DFT results

Co4TiZrSi4 in C2/m, no. 12 by PET-OMat-S (machine-learned potential) => E_form -0.7 eV atom⁻¹
MgZnHfSe4 in C2/m, no. 12 by LDA (remark: doubtful: it includes the strain energy of another functional's geometry) => E_form -0.9 eV atom⁻¹
ScCu2 in I41/amd, no. 141 by LDA (remark: doubtful: it includes the strain energy of another functional's geometry) => E_form -0.1 eV atom⁻¹
Hf2TiO6 in P-3m1, no. 164 by optB88-vdW (remark: doubtful: it includes the strain energy of another functional's geometry) => E_form -3.6 eV atom⁻¹
NbW3SSe7 in P3m1, no. 156 by LDA (remark: doubtful: it includes the strain energy of another functional's geometry) => E_form -0.7 eV atom⁻¹
TlGaBi2 in P4/mmm by PBEsol => E_form 0.0 eV atom⁻¹
ZrNbGeSi in R3m, no. 160 by PBE => E_form -0.5 eV atom⁻¹
orthorhombic zinc germanium nitride in Pna21, no. 33 by PBE => E_form -0.2 eV atom⁻¹
TaVSe5 in Pm by PBEsol => E_form -0.4 eV atom⁻¹
PtMoTe4 in P2/m, no. 10 by LDA (remark: doubtful: it includes the strain energy of another functional's geometry) => E_form -0.1 eV atom⁻¹
TiMo3S8 in P-6m2, no. 187 by PBE+D3(BJ) => E_form -1.1 eV atom⁻¹
Al2AsN in F-43m by PBEsol => E_form -0.5 eV atom⁻¹